First-principles data

We ran DFT (PBE) on Al substituting for Si in α-ThSi2-type LaSi2 (I41/amd) (1 in 20) and found that its density of states within about 0.4 eV of the Fermi level is 0.493 states/eV per atom.